DFT-PBEsol run on SrMnCoAs2 [I-4m2] finished: lattice parameter along the a axis = 3.893 Å, c lattice constant = 11.80 Å, calculated density = 6.524 g/cm^3, average nearest-neighbor distance = 2.503 Å, minimum distance from As to its nearest neighbors = 2.322 Å, longest As–X distance (X = first-shell neighbor) = 2.322 Å
DFT-r2SCAN run on TiVO4 [I-4m2, #119], initially I-4m2 finished: total magnetic moment per atom = 0.2 μ_B/atom
DFT-PBE run on niobium dioxide [I4_1/amd, #141], at 6 GPa finished: volumetric strain = -3.256 %
SCAN run on Al2AsSb [P3m1, #156] finished: formation enthalpy = -0.4 eV/atom
rev-vdW-DF2 run on hexagonal boron nitride, uniaxial [0001] strain of -0.8% finished: elastic strain energy = 0.152 meV per atom, σ (uniaxial, tension positive) = -0.304 GPa
DFT-PBEsol run on Bi2PbSnO6 [Pmm2, #25] finished: volume = 17 A^3/atom
DFT-PBEsol run on AlWCo6 [P-6m2, #187] finished: volume = 11 A^3/atom
DFT-r2SCAN run on NbBiO5 [Cc, #9] finished: calculated lowest direct bandgap = 0.975 eV